Mn3Ca7F20 in #166; r2SCAN+U; formation energy from the elements -3.85 eV atom⁻¹
LiPtAu2O4 in P2/m; r2SCAN; formation energy from the elements -0.70 eV atom⁻¹